Simulation summary

We ran r2SCAN on potassium aurate (KAuO2) (Pmmm, no. 47) (temperature: 300) and found that its κ_L along the highest-κ direction at 300 K (r2SCAN, BTE) is 29.37 W/mK, its average lattice thermal conductivity κ_L at 300 K without isotope scattering (Boltzmann transport equation, r2SCAN) is 11.47 W/mK, its four-phonon scattering fraction for heat-carrying modes at 300 K from the Boltzmann transport equation with r2SCAN is 16.1 %, its Λ_50 at 300 K (phonon BTE, r2SCAN) is 18.8 nm, its κ_ph,a (300 K, r2SCAN BTE) is 2.13 W/mK and its lattice thermal cond. κ_latt ∥ b (T = 300 K, r2SCAN, Boltzmann eq.) is 2.76 W/mK.

When AlTeBr (Pbca, no. 61) is calculated with a calculation of effective masses (r²SCAN on HSE06+D3's structure, without spin-orbit coupling), the energy separation between the CBM and the opposite-spin conduction band edge is 0.00 eV, the energy separation to the next conduction band at the CBM is 0.06 eV, the smallest energy separation to the next band among states near the valence band maximum is 0.00 eV, the hole effective mass in the lightest direction is 1.28 m₀, the effective hole mass m_h* along the direction of largest mass is 3.83 m₀ and the absolute VBM offset between spin channels is 0.00 eV.

When Rb2Sn2S3(100) (I213, no. 199) is calculated with r²SCAN+rVV10 (remark: perhaps lowered by a distortion), the surface energy is 0.40 J/m^2.

When Na4F (R-3m, no. 166) is calculated with linear response in r²SCAN, the e-ph coupling parameter λ from the r²SCAN meta-GGA is 0.17.

We ran r2SCAN on Y4Si12O5 (P-3m1) and found that its magnetic moment per atom is 0.00 μ_B/atom.

When Ag3Ga2Al4 (P-3m1, no. 164) (spin-orbit: if heavy) is calculated with anisotropic Eliashberg theory in r²SCAN, the T_c (anisotropic Eliashberg, r2SCAN, any SOC correction included) is 0.7 K.

We ran PBEsol on TiVC2 (Pmmn) and found that its V/N is 9.3 Å³/atom.

We ran G₀W₀@r²SCAN on MgInSbTe (R3m) and found that its G0W0 Fermi surface complexity factor for holes is 2.2, its G0W0 hole effective mass along the lightest direction is 0.16 m₀, its m_h* (G0W0, heaviest direction) is 3.48 m₀, its assured p-type complexity factor calculated with G0W0 is 2.2 and its assured hole density-of-states effective mass (G0W0) is 0.39 m₀.